formula  case  theory  remark  result
the reaction SiCl2I2* → SiClI2* + Cl* on Si-terminated TaSi2(10-12)  -  harmonic transition-state theory on optB88-vdW//rev-vdW-DF2  the same calculation in rev-vdW-DF2 missed its lab check on barriers  log10 of the forward rate coefficient in s⁻¹ at 200 °C 8.7; log10 of the forward rate coefficient in s⁻¹ at 300 °C 9.3; log10 of the forward rate coefficient in s⁻¹ at 400 °C 9.7; log₁₀(k_−1/s⁻¹), reverse step, per site with θ = 1 for each reacting adsorbate, T = 300 °C -2.1; reactive sticking coefficient at 300 °C (log10) -2.5
reaction Mo(Cp)* → Mo* + (Cp)* on Si-terminated hexagonal MoSi2(10-11)  -  harmonic transition-state theory on optB88-vdW//rev-vdW-DF2  the same calculation in rev-vdW-DF2 missed its lab check on barriers; only an estimate, as no saddle converged  log10 of the forward rate coefficient in s⁻¹ at 200 °C -13.2; log10 of the forward rate coefficient in s⁻¹ at 300 °C -8.6; log10 of the forward rate coefficient in s⁻¹ at 400 °C -5.4; log₁₀(k_−1/s⁻¹), reverse step, per site with θ = 1 for each reacting adsorbate, T = 300 °C 9.0
reaction Rh(EtCp)(chd)* + O* → Rh(EtCp)* + cyclo[CH(O)CH2CH2CHCHCH]* on Rh(111)  chd: 1,3-cyclohexadiene  harmonic transition-state theory on optB88-vdW//rev-vdW-DF2  the same calculation in rev-vdW-DF2 missed its lab check on barriers; the path may rise further; only an estimate, as no saddle converged  base-10 logarithm of the per-site forward rate constant in s⁻¹ at 200 °C and unit coverages 5.2; base-10 logarithm of the per-site forward rate constant in s⁻¹ at 300 °C and unit coverages 6.5; base-10 logarithm of the per-site forward rate constant in s⁻¹ at 400 °C and unit coverages 7.4; log₁₀(k_−1/s⁻¹), reverse step, per site with θ = 1 for each reacting adsorbate, T = 300 °C -7.1
surface reaction CH3CH2OH(ads) + F(ads) → CH3CH2O(ads) + HF(ads) on W(110)  -  harmonic transition-state theory on optB88-vdW//rev-vdW-DF2  the same calculation in rev-vdW-DF2 missed its lab check on barriers; a lower minimum lies just before the saddle  base-10 logarithm of the per-site forward rate constant in s⁻¹ at 200 °C and unit coverages 9.5; base-10 logarithm of the per-site forward rate constant in s⁻¹ at 300 °C and unit coverages 10.1; base-10 logarithm of the per-site forward rate constant in s⁻¹ at 400 °C and unit coverages 10.5
the reaction SiHCl3* → SiHCl2* + Cl* on Si-terminated Mo5Si3(110)  -  harmonic transition-state theory on rev-vdW-DF2  this method missed its lab check on barriers  log10 of the forward rate coefficient in s⁻¹ at 200 °C 8.6; log10 of the forward rate coefficient in s⁻¹ at 300 °C 9.2; log10 of the forward rate coefficient in s⁻¹ at 400 °C 9.6; log₁₀(k_−1/s⁻¹), reverse step, per site with θ = 1 for each reacting adsorbate, T = 300 °C -7.3; reactive sticking coefficient at 300 °C (log10) -3.6
reaction SiCH3* + H* → CH4* + Si* on Ru/Si-terminated CsCl-type RuSi(110)  -  harmonic transition-state theory on r2SCAN+rVV10//rev-vdW-DF2  the same calculation in rev-vdW-DF2 missed its lab check on barriers  base-10 logarithm of the per-site forward rate constant in s⁻¹ at 200 °C and unit coverages -15.0; base-10 logarithm of the per-site forward rate constant in s⁻¹ at 300 °C and unit coverages -10.2; base-10 logarithm of the per-site forward rate constant in s⁻¹ at 400 °C and unit coverages -6.7; log₁₀(k_−1/s⁻¹), reverse step, per site with θ = 1 for each reacting adsorbate, T = 300 °C -5.7
H scission step AlH2(N(CH3)3)* → AlH(N(CH3)3)* + H* on the Al termination of Al3Ti(110)  -  harmonic transition-state theory on rev-vdW-DF2  this method missed its lab check on barriers  log10 of the forward rate coefficient in s⁻¹ at 200 °C 9.3; log10 of the forward rate coefficient in s⁻¹ at 300 °C 10.0; log10 of the forward rate coefficient in s⁻¹ at 400 °C 10.5; log₁₀(k_−1/s⁻¹), reverse step, per site with θ = 1 for each reacting adsorbate, T = 300 °C 11.2
bond scission in cyclo[C(C(C)(CH3))CHCHC(CH3)CHCH]* that forms cyclo[C(C(C)(CH3))CHCHC(CH2)CHCH]* and an adatom of H on Ru(0001)  -  harmonic transition-state theory on optB88-vdW//rev-vdW-DF2  the same calculation in rev-vdW-DF2 missed its lab check on barriers  log10 of the forward rate coefficient in s⁻¹ at 200 °C 7.1; log10 of the forward rate coefficient in s⁻¹ at 300 °C 8.1; log10 of the forward rate coefficient in s⁻¹ at 400 °C 8.8; log₁₀(k_−1/s⁻¹), reverse step, per site with θ = 1 for each reacting adsorbate, T = 300 °C 5.6
Al(CH3)2(ads) + TiBr4(ads) → Al(CH3)2Br(ads) + TiBr3(ads) on Al-terminated γ-TiAl(110)  -  harmonic transition-state theory on optB88-vdW//rev-vdW-DF2  the same calculation in rev-vdW-DF2 missed its lab check on barriers; a lower minimum lies just before the saddle  base-10 logarithm of the per-site forward rate constant in s⁻¹ at 200 °C and unit coverages 11.4; base-10 logarithm of the per-site forward rate constant in s⁻¹ at 300 °C and unit coverages 11.5; base-10 logarithm of the per-site forward rate constant in s⁻¹ at 400 °C and unit coverages 11.6
reaction MoH2(cyclo[C(CHCH3)CHCHCHCH])(EtCp)* → MoH2(EtCp)* + cyclo[C(CHCH3)CHCHCHCH]* on Mo(110)  -  harmonic transition-state theory on r2SCAN+rVV10//rev-vdW-DF2  the same calculation in rev-vdW-DF2 missed its lab check on barriers  log10 of the forward rate coefficient in s⁻¹ at 200 °C 10.2; log10 of the forward rate coefficient in s⁻¹ at 300 °C 10.7; log10 of the forward rate coefficient in s⁻¹ at 400 °C 11.1; log₁₀(k_−1/s⁻¹), reverse step, per site with θ = 1 for each reacting adsorbate, T = 300 °C 7.3
CH2C(ads) → CH2(ads) + C(ads) on θ-CuAl2(001) with Al termination  -  harmonic transition-state theory on optB88-vdW//rev-vdW-DF2  the same calculation in rev-vdW-DF2 missed its lab check on barriers  log10 of the forward rate coefficient in s⁻¹ at 200 °C -3.7; log10 of the forward rate coefficient in s⁻¹ at 300 °C -0.8; log10 of the forward rate coefficient in s⁻¹ at 400 °C 1.3; log₁₀(k_−1/s⁻¹), reverse step, per site with θ = 1 for each reacting adsorbate, T = 300 °C -2.7
the reaction AlCl3F* → AlCl2F* + Cl* on Al/Rh-terminated RhAl(110)  -  harmonic transition-state theory on RPBE//rev-vdW-DF2  -  log10 of the forward rate coefficient in s⁻¹ at 200 °C 6.5; log10 of the forward rate coefficient in s⁻¹ at 300 °C 7.6; log10 of the forward rate coefficient in s⁻¹ at 400 °C 8.3; log₁₀(k_−1/s⁻¹), reverse step, per site with θ = 1 for each reacting adsorbate, T = 300 °C 5.8
H elimination from cyclo[CH2CH2CHCHCH]* to give CpH* and H* over Si-terminated NbSi2(10-12)  -  harmonic transition-state theory on RPBE//rev-vdW-DF2  the surface itself rearranges; the barrier may be far too high, as the path may not begin at the reactant's lowest pose  log10 of the forward rate coefficient in s⁻¹ at 200 °C -1.2; log10 of the forward rate coefficient in s⁻¹ at 300 °C 1.4; log10 of the forward rate coefficient in s⁻¹ at 400 °C 3.2; log₁₀(k_−1/s⁻¹), reverse step, per site with θ = 1 for each reacting adsorbate, T = 300 °C 2.6
the reaction cyclo[CH(SiI2)CHCHCHCH]* → cyclo[CH(SiI)CHCHCHCH]* + I* on Si-terminated C54-TiSi2(111)  -  harmonic transition-state theory on rev-vdW-DF2  this method missed its lab check on barriers  log10 of the forward rate coefficient in s⁻¹ at 200 °C 11.1; log10 of the forward rate coefficient in s⁻¹ at 300 °C 11.3; log10 of the forward rate coefficient in s⁻¹ at 400 °C 11.5; log₁₀(k_−1/s⁻¹), reverse step, per site with θ = 1 for each reacting adsorbate, T = 300 °C 10.0
decomposition of adsorbed SiCl2SiCl3 to adsorbed SiCl3 and adsorbed SiCl2 on Co/Si-terminated CoSi2(110)  -  harmonic transition-state theory on RPBE//rev-vdW-DF2  -  log10 of the forward rate coefficient in s⁻¹ at 200 °C 3.8; log10 of the forward rate coefficient in s⁻¹ at 300 °C 5.4; log10 of the forward rate coefficient in s⁻¹ at 400 °C 6.5; log₁₀(k_−1/s⁻¹), reverse step, per site with θ = 1 for each reacting adsorbate, T = 300 °C 1.5
CH3CH2CH2* → CH3CHCH2* + H* on Al/Sc-terminated Al3Sc(111)  -  harmonic transition-state theory on r2SCAN+rVV10//rev-vdW-DF2  the same calculation in rev-vdW-DF2 missed its lab check on barriers  log10 of the forward rate coefficient in s⁻¹ at 200 °C 5.9; log10 of the forward rate coefficient in s⁻¹ at 300 °C 7.3; log10 of the forward rate coefficient in s⁻¹ at 400 °C 8.3; log₁₀(k_−1/s⁻¹), reverse step, per site with θ = 1 for each reacting adsorbate, T = 300 °C 6.8
reaction Al(CH3CH(CH2)CH3)(EtCp)* → Al(CH3CH(CH2)CH3)* + (EtCp)* on Al/Ni-terminated NiAl(110)  -  harmonic transition-state theory on r2SCAN+rVV10//rev-vdW-DF2  the same calculation in rev-vdW-DF2 missed its lab check on barriers  log10 of the forward rate coefficient in s⁻¹ at 200 °C 9.8; log10 of the forward rate coefficient in s⁻¹ at 300 °C 10.2; log10 of the forward rate coefficient in s⁻¹ at 400 °C 10.5; log₁₀(k_−1/s⁻¹), reverse step, per site with θ = 1 for each reacting adsorbate, T = 300 °C 8.4
surface reaction SiH3OC(CH3)(CHC(CH3)(O))_ads → acac_ads + SiH3_ads on Ir(111)  acac: acetylacetonate  harmonic transition-state theory on RPBE//rev-vdW-DF2  a lower, chelated state may have been missed; the path may rise further; the barrier may be far too high, as the path may not begin at the reactant's lowest pose; it probably has a faster way to split; only an estimate, as no saddle converged; further bonds break past the saddle; the reactant is unbound in this method, so this means little  log10 of the forward rate coefficient in s⁻¹ at 200 °C 13.0; log10 of the forward rate coefficient in s⁻¹ at 300 °C 13.1; log10 of the forward rate coefficient in s⁻¹ at 400 °C 13.1
CH3C(CH2)NCCHN(ads) → CH2C(CH2)NCCHN(ads) + H(ads) on Ni-terminated δ-Ni2Si(100) (axes b < a < c)  -  harmonic transition-state theory on RPBE//rev-vdW-DF2  -  log10 of the forward rate coefficient in s⁻¹ at 200 °C 4.6; log10 of the forward rate coefficient in s⁻¹ at 300 °C 6.0; log10 of the forward rate coefficient in s⁻¹ at 400 °C 6.9; log₁₀(k_−1/s⁻¹), reverse step, per site with θ = 1 for each reacting adsorbate, T = 300 °C 8.5
formation of cyclo[CCH2CHCHCHCHCHCH]* and H* from cyclo[CH2CHCHCHCHCHCHCH]* on the Si termination of PtSi(011) (lattice constants b < a < c)  -  harmonic transition-state theory on RPBE//rev-vdW-DF2  -  log10 of the forward rate coefficient in s⁻¹ at 200 °C 7.9; log10 of the forward rate coefficient in s⁻¹ at 300 °C 8.9; log10 of the forward rate coefficient in s⁻¹ at 400 °C 9.7; log₁₀(k_−1/s⁻¹), reverse step, per site with θ = 1 for each reacting adsorbate, T = 300 °C 1.2
elementary step WO2* + * → WO* + O* on tetragonal WSi2(112) with Si termination  -  harmonic transition-state theory on RPBE//rev-vdW-DF2  the surface itself rearranges  log10 of the forward rate coefficient in s⁻¹ at 200 °C -0.9; log10 of the forward rate coefficient in s⁻¹ at 300 °C 1.6; log10 of the forward rate coefficient in s⁻¹ at 400 °C 3.4; log₁₀(k_−1/s⁻¹), reverse step, per site with θ = 1 for each reacting adsorbate, T = 300 °C 2.1
RuCl(CO)* dissociation to RuCl* and CO* on the Al-terminated RuAl(100) surface at a precoverage of 5.6 C nm⁻²  1.07 nm² cell  harmonic transition-state theory on rev-vdW-DF2  this method missed its lab check on clean surfaces' barriers; the surface itself rearranges; the layer rearranges into a higher form than its reference, and a lower one may exist; the barrier may be too high, as the path starts above the reactants' lowest state; the barrier may be too low, as DFT didn't follow the whole path  log10 of the forward rate coefficient in s⁻¹ at 200 °C -3.1; log10 of the forward rate coefficient in s⁻¹ at 300 °C -0.3; log10 of the forward rate coefficient in s⁻¹ at 400 °C 1.6; log₁₀(k_−1/s⁻¹), reverse step, per site with θ = 1 for each reacting adsorbate, T = 300 °C 1.8
CH2N* → HCN* + H* on Al/Ir-terminated IrAl(110)  -  harmonic transition-state theory on rev-vdW-DF2  this method missed its lab check on barriers  log10 of the forward rate coefficient in s⁻¹ at 200 °C 1.9; log10 of the forward rate coefficient in s⁻¹ at 300 °C 3.9; log10 of the forward rate coefficient in s⁻¹ at 400 °C 5.3; log₁₀(k_−1/s⁻¹), reverse step, per site with θ = 1 for each reacting adsorbate, T = 300 °C 4.2
the reaction CHCHC* → CHC* + CH* on Co(0001)  -  harmonic transition-state theory on r2SCAN+rVV10//rev-vdW-DF2  the same calculation in rev-vdW-DF2 missed its lab check on barriers; the barrier may be too low, as DFT didn't follow the whole path  log10 of the forward rate coefficient in s⁻¹ at 200 °C 3.8; log10 of the forward rate coefficient in s⁻¹ at 300 °C 5.4; log10 of the forward rate coefficient in s⁻¹ at 400 °C 6.6; log₁₀(k_−1/s⁻¹), reverse step, per site with θ = 1 for each reacting adsorbate, T = 300 °C 4.5